First-principles data

Task: estimate the r²SCAN result for Ru₂Co₂PtNi (P4/mmm, No. 123).
Answer: theoretical band gap 0.00 eV

Q: What does GGA-PBEsol give for ScTi₂N (Cmmm, No. 65)?
A: The bulk modulus is 125 GPa.

Task: estimate the r²SCAN result for Sc₂In₃AlN₆ (C2/m, No. 12) (remark: without LO-TO splitting).
Answer: highest zone-center phonon frequency 647 cm⁻¹

Q: What does MACE-MPA-0 (machine-learned potential) give for LaPtAs (P-6m2)?
A: The formation energy is -1.31 eV per atom.

Task: estimate the LDA result for MgZrRhZn (F-43m) (remark: without LO-TO splitting).
Answer: highest zone-center phonon frequency 278 cm⁻¹

Q: What does HSE give for Cd₂SiS₄ (I4̄2m, No. 121)?
A: The theoretical smallest direct gap is 3.651 eV.

Task: estimate the GGA-PBEsol result for Mg₂CdO₃ (P3̄m1, No. 164).
Answer: volume 10.6 Å³ per atom

Q: What does GW (G0W0 from HSE06) give for TiRhAs (F4̄3m, No. 216) (+1% [111] uniaxial strain)?
A: The theoretical smallest direct gap is 2.158 eV.

Q: What does r²SCAN give for Al₂BP₃ (P3m1, No. 156)?
A: The volume is 17.6 Å³ per atom.

Task: estimate the LDA result for MoSiSb (I4mm).
Answer: volume 16.5 Å³ per atom

Q: What does r²SCAN give for Cd₂Gd₂NiPtGe₄ (C222, No. 21)?
A: The volume is 19.1 Å³ per atom.

Task: estimate the HSE result for Heusler HfPd₂Sn (Fm3̄m, No. 225) (remark: doubtful: it includes the strain energy of another functional's geometry).
Answer: formation energy -0.89 eV per atom